Computed values

Calculations on Mo2Ti (010) in P21/m (11.0 Å slab) with PBE (remark: doubtful: it includes the strain energy of another functional's geometry) yield a surface energy σ of 2.6 J m-2.
Calculations on Bi2LaLi3 (10-10) in P-3m1 (16.2 Å slab) with LDA (VWN) (remark: doubtful: it includes the strain energy of another functional's geometry) yield a surface energy σ of 1.0 J m-2.
With PBEsol, we obtain for AlAg2Mg (110) in Fm-3m (4.6 Å slab) (remark: doubtful: it includes the strain energy of another functional's geometry) a surface energy σ of 0.9 J m-2.
With PBE, we obtain for Pt5PdGe3 (010) in Amm2 (5.8 Å slab) (remark: doubtful: it includes the strain energy of another functional's geometry) a surface energy σ of 1.3 J m-2.
With PET-MAD-S 1.6 (machine-learned potential), we obtain for Ga3P2As (100) in I-4m2 (3.9 Å slab) a surface energy σ of 0.6 J m-2.
With PBE, we obtain for InScS3 (010) in Cm (5.7 Å slab) a surface energy σ of 0.4 J m-2.
Calculations on Al4Li5 (10-10) in P-3m1 (11.5 Å slab) with PBE (remark: doubtful: it includes the strain energy of another functional's geometry) yield a surface energy σ of 1.0 J m-2.
Calculations on the (110) surface of anatase TiO2 in I41/amd (4.0 Å film) with PBE yield a surface energy σ of 1.4 J m-2. When TiO2 (anatase, I41/amd) is measured, the mean surface energy is 0.74 J/m² (anhydrous surface).